Computed values

When the yttrium scandium nickel silicide YScNi2Si4 (space group Pmma, #51) is calculated with r2SCAN meta-GGA, the density ρ is 4.88 g/cm³, the ΔE vs. competing phases is 11 meV/atom, the atomisation energy per atom is 5.33 eV atom⁻¹ and the total density of states (TDOS) at E_F is 0.34 per eV per atom. When the yttrium chromium oxide YCrO3 (space group R3c, #161) is calculated with r2SCAN+U, the cell volume per atom is 11 Å3/atom. When FeS (space group I-4m2) is calculated with r2SCAN meta-GGA, the E_form is -0.5 eV atom⁻¹. In experiments on FeS (Fe-rich pyrrhotite), the formation enthalpy is -23.9 kcal/mol. We ran DFT (PBEsol) on the Na-Ba-Pd compound Na4Ba5Pd5 (space group Pm, #6) and found that its magnetic moment per atom is 0.0 μB per atom.